SCAN predicts that the (11-20) surface of Na2PtC2 (P-3m1) (4.5 Å film) (remark: doubtful: it includes the strain energy of another functional's geometry) has a surface energy of 0.48 J/m².

PBE+D3(BJ) predicts that the trigonal InGaAlAs₃(11-20) surface (P3m1) (8.2 Å film) (remark: doubtful: it includes the strain energy of another functional's geometry) has a surface energy of 0.75 J/m².

Tersoff (force field) predicts that the zinc-blende gallium(III) arsenide(110) surface (F-43m) (14.1 Å film) has a surface energy of 0.92 J/m². When it is measured, the surface energy is 0.87 J/m² ((110) face, fracture energy, fracture experiments).

DFT (PBE) predicts that the (010) surface of AgCuS2 (P21/c) (7.0 Å film) has a surface energy of 0.44 J/m².

DFT-LDA gives the fcc copper(110) surface (6.2 Å film) a surface energy of 2.06 J/m². When Cu (Fm-3m) is measured, the mean surface energy is 1.725 J/m² (crystal-vapour).

PBEsol+D3(BJ) predicts that the (100) surface plane of monoclinic zinc metasilicate (ZnSiO₃) (C2/m) (5.9 Å film) (remark: doubtful: it includes the strain energy of another functional's geometry) has a surface energy of 1.06 J/m².

MEAM (force field) gives the (110) surface of FeAl (Pm-3m) (4.0 Å film) a surface energy of 1.55 J/m².

rev-vdW-DF2 predicts that the rhombohedral PdNiSi₄(11-20) surface (R-3m) (3.9 Å film) (remark: doubtful: it includes the strain energy of another functional's geometry) has a surface energy of 1.20 J/m².

rev-vdW-DF2 predicts that the (001) surface of MnP-type PdGe (Pnma) (6.3 Å film) (remark: doubtful: it includes the strain energy of another functional's geometry) has a surface energy of 1.38 J/m².

WC predicts that the rhombohedral ordered Sc₀.₇₅In₀.₂₅N(11-20) surface (R-3m) (6.4 Å film) (remark: doubtful: it includes the strain energy of another functional's geometry) has a surface energy of 2.46 J/m².

WC gives the B1 zirconium mononitride(001) surface (6.8 Å film) (remark: doubtful: it includes the strain energy of another functional's geometry) a surface energy of 1.60 J/m².

PET-MAD-S 1.6 (machine-learned potential) predicts that the hcp elemental silver(0001) surface (14.1 Å film) has a surface energy of 0.90 J/m². Experiment gives Ag (Fm-3m) a mean surface energy of 1.1 J/m² (at the melting point).